With DFT-r2SCAN, we obtain for TaPtCu [Pnma] a crystal density of 16.32 g/cm^3, a ΔE vs. competing phases of 30 meV/atom, a cohesive energy per atom of 6.28 eV/atom and a DOS(E_F) of 0.40 per eV per atom.

With DFT-r2SCAN, we obtain for orthorhombic MnCo2Si [Imm2, orthorhombic] a crystal density of 7.35 g/cm^3, a ΔE vs. competing phases of 198 meV/atom, a cohesive energy per atom of 4.63 eV/atom and a DOS(E_F) of 0.51 per eV per atom.